formula  symmetry  case  method  remark  N(E) within ~0.2 eV of E_F [states/eV per atom]
ZrFePdSi2  I-4m2  (100) surface, 7.7 Å film  DFT (PBEsol)  doubtful  0.859